According to M06-2X, trigonal Mg₃Ga₃Si₂SbO₁₄ [P321, trigonal] has a computed band gap of 8.13 eV.